Calculated properties

Compound	Space group	System	Method	Result
Hf2NbMn3	P21/m	-	r²SCAN	largest atomic magnetic moment 2.65 Bohr magnetons; μ0M 0.00 T; absolute spin polarisation at the Fermi level 0.00 %; energy gain of the FM state over the most stable alternative spin configuration -41 meV per magnetic atom
Ca₂Ir₃O₈	R3̄m	spin-unpolarized	r²SCAN	density ρ 7.71 g/cm^3; cohesive energy (E_coh) 5.33 eV atom⁻¹; density of states at the Fermi level 0.668 per eV per atom